transition-state theory on r2SCAN+rVV10 run on methylated amorphous SiO2 (a model of SiOCH), with 2.8 Si-CH3 and 1.4 OH per nm², reaction [C4H11NSi]H* + RuO4 → [C4H11NSi]ORuO2(OH)* at a full inhibitor layer of bis(dimethylamino)dimethylsilane (bound by SiMe2(NMe2)2 + H* → SiC4H12N* + C2H7N; 0.7 per nm²), 1.45 nm² cell, gas at 10 Pa (remark: not checked against measurements; one patch of a glass that a learned potential made; the slab may have a lower form; with estimated vibrations) finished: Arrhenius E_a of the reaction from the adsorbed state at 250 °C = 0.25 eV, log10(A / s⁻¹) for the reaction from the adsorbed state at 250 °C = 12.5, common logarithm of the forward reaction rate coefficient (per second, from the adsorbed state) at 250 °C = 10.1, log10 of the rate constant of the reverse reaction in s⁻¹ at 250 °C = 2.8, log10(forward TOF / s⁻¹) at 250 °C, without the back reaction = 3.2